hexagonal ScTiZn6 (space group P-6m2, #187) by r2SCAN => unscreened plasma frequency 3.80 eV, RMS Fermi velocity 4.78 ×10⁵ m/s, product of electrical resistivity ρ and carrier mean free path λ 17.9 ×10⁻¹⁶ Ω m², lowest plasma frequency ω_p 3.69 eV, ħω_p (max) 3.85 eV, ρ × λ (best axis) 16.0 ×10⁻¹⁶ Ω m²
tetragonal V2Ru5SiB2 (space group P4/mbm, #127) by r2SCAN => number of 2p electrons per boron atom in filled states 2.4, occupied B 2p band center relative to the Fermi level -4.69 eV
orthorhombic Ba2SnTe5 (space group Pnma, #62) by r2SCAN+rVV10 => G-modulus 18.5 GPa, modulus of elasticity in tension 46.2 GPa, Poisson coefficient 0.25, calculated density 5.85 g/cc, bulk modulus B 29.9 GPa, A^U 0.23 [expt.: Ba2SnTe5 (orthorhombic): density = 5.953 g/cm³ (single crystal, calculated from lattice parameters, X-ray)]
rhombohedral La3Rh7Zn2 (space group R-3m, #166) by r2SCAN => Fermi-level density of states 0.45 per eV per atom
tetragonal K2AuPuO6 (space group I4/mmm, #139) by r2SCAN shifted to the HSE06 gap => theoretical E_onset − E_g 0.04 eV, direct absorption onset at α = 10 μm⁻¹ 2.30 eV, direct contribution to the absorption coefficient at 589 nm 1.8 per μm, ideal solar cell efficiency η (thickness L = 0.5 μm, direct absorption) 22.3 %
tetragonal Ba2La2Bi2P (space group I4/mmm, #139) by r2SCAN+rVV10 => ε″ (interband, 0.5 eV) 12, ε″ (interband, 0.75 eV) 5.3, ε″ (interband, 1 eV) 3.6, ε″ (interband, 1.25 eV) 4.4, ε″ (interband, 1.5 eV) 5.8, ε″ (interband, 2 eV) 9.1
trigonal Sr2PtIn6 (space group P-3m1, #164) by r2SCAN => number of 5d electrons per platinum atom in filled states 9.1, occupied Pt 5d band center relative to the Fermi level -3.17 eV, number of 5s electrons per indium atom in filled states 1.3, occupied In 5s band center relative to the Fermi level -5.38 eV, number of 5p electrons per indium atom in filled states 2.2, occupied In 5p band center relative to the Fermi level -2.74 eV
BaCu2GaS4 (space group I-42m) by HSE06 => max abs(m) in Cu atomic spheres 0.22 μB
tetragonal Fe(SeO4)Cl (space group P4/nmm, #129) by r2SCAN+U => number of 3d electrons per iron atom in filled states 5.7, Fe 3d-band center vs. VBM (occupied states) -5.66 eV, number of 4p electrons per selenium atom in filled states 1.4, Se 4p-band center vs. VBM (occupied states) -5.61 eV, number of 3p electrons per chlorine atom in filled states 5.6, Cl 3p-band center vs. VBM (occupied states) -1.08 eV
tetragonal Ca2PdPt4Sn3 (space group P-4m2, #115) by r2SCAN => real permittivity ε′ at 633 nm -6.6, imaginary permittivity ε″ at 633 nm 15
monoclinic FrV(PO4)2 (space group C2/m, #12) by r2SCAN+U => EFG V_zz (P) -4.87 ×10²¹ V/m², phosphorus electric field gradient (EFG) asymmetry parameter 0.29
hexagonal Sc3Cu4Ge2 (space group P-62m, #189) by r2SCAN => mean imaginary dielectric constant ε₂ due to interband transitions at wavelengths of 800 to 2500 nm 19
rhombohedral K3Y3MnS8 (space group R-3m, #166) by r2SCAN+rVV10 shifted to the HSE06 gap => n(E ⊥ c) at 589 nm 2.34, refractive index n in the crystallographic c direction at λ = 589 nm 2.33
monoclinic copper selenite (space group C2/m, #12) by r2SCAN+U+rVV10 => E above hull 27 meV per atom, calculated density 4.59 g/cc
monoclinic Y4PtPSe2 (space group P2/m, #10) by r2SCAN => position of the reflectivity dip 650 nm, reflectivity at the dip wavelength 18 %
tetragonal LiHgPdF6 (space group P4_2nm, #102) by r2SCAN => closest Pd–F contact distance 1.93 Å, closest Li–F contact distance 2.00 Å, closest Hg–F contact distance 2.18 Å
Y8NSe4S3 (space group R-3m) by r2SCAN => ρλ figure of merit along the worst transport axis 39.7 ×10⁻¹⁶ Ω m²
triclinic C11H12AgBrN2 (space group P-1, #2) by r2SCAN+rVV10 => theoretical bandgap energy 2.99 eV
orthorhombic Sr3Mg4Ga4 (space group Immm, #71) by r2SCAN => bare Drude plasma energy 4.04 eV, unscreened plasma energy (minimum over polarisation directions) 2.32 eV, lowest-energy plasmon 11.33 eV, plasmonic quality factor −ε_1/ε_2 at 633 nm 0.46, solar absorptance of an opaque sample 39 %, T_lum (film thickness 10 nm) 37 %
orthorhombic K2Zn5P4 (space group Cmcm, #63) by r2SCAN shifted to the HSE06 gap => theoretical E_onset − E_g 0.65 eV, direct absorption onset at α = 10 μm⁻¹ 2.66 eV, direct contribution to the absorption coefficient at 589 nm 0.00 per μm, ideal solar cell efficiency η (thickness L = 0.5 μm, direct absorption) 11.3 %
C9H14AgN5S3 (space group P63/m) by r2SCAN + spin-orbit coupling => valence-band spin splitting Δ_v 0.00 meV, spin-splitting coefficient α_VB 0.00 eV Å, conduction band spin-splitting energy 0.00 meV, SOC-induced spin-splitting parameter α (conduction band) 0.00 eV Å
triclinic KBaFe2Br8 (space group P1, #1) by r2SCAN+U+rVV10 => mean atomic volume 33.1 Å3/atom
trigonal NaLiPuBr6 (space group P-31c, #163) by HSE06 => theoretical bandgap energy 1.98 eV
trigonal Mg6Rh2Ag (space group P-3m1, #164) by r2SCAN => ρλ figure of merit along the worst transport axis 12.1 ×10⁻¹⁶ Ω m²
Na2HfGeSe4 (space group P2/m) by HSE06 => theoretical minimum direct band gap 1.05 eV, theoretical band gap in the presence of spin-orbit coupling 0.92 eV, theoretical spin-orbit-corrected direct band-gap energy 1.04 eV
monoclinic Cs2Sn2Te2Se (space group C2/m, #12) by r2SCAN+rVV10 shifted to the HSE06 gap => refractive index at 589 nm for light polarized at 16° to a 2.02, RI at 589 nm (49° from the c axis) 3.60, b-axis refractive index at 589 nm 4.14
Mg2Am3Sb3O14 (space group R-3m) by r2SCAN => EFG V_zz (Sb) -15.0 ×10²¹ V/m², antimony electric field gradient (EFG) asymmetry parameter 0.21, Sb NQCC (absolute value) 197 MHz, highest ν_NQR(Sb) 58.4 MHz
Y2PdSi3 (space group P6/mmm) by r2SCAN => G-modulus 69.6 GPa, modulus of elasticity in tension 172 GPa, Poisson coefficient 0.24, calculated density 5.24 g/cc, bulk modulus B 105 GPa, A^U 0.26
PrPmV2O8 (space group I-4m2) by r2SCAN => effective hole mass parallel to the ab plane 3.4 m0, hole effective mass along the c axis 7.2 m0
monoclinic Li4NiV3(PO4)4 (space group Pm, #6) by r2SCAN+U => fully spin-polarised energy range at the top of the valence band 0.04 eV, E_CBM(opposite spin) − E_CBM 1.66 eV
La4P3S (space group Cmmm) by r2SCAN+rVV10 => EFG V_zz (S) 0.54 ×10²¹ V/m², sulfur electric field gradient (EFG) asymmetry parameter 0.66, S NQCC (absolute value) 0.909 MHz, highest ν_NQR(S) 0.487 MHz
MgCo2B2 (space group Fddd) by r2SCAN => real permittivity ε′ at 633 nm -1.1, imaginary permittivity ε″ at 633 nm 16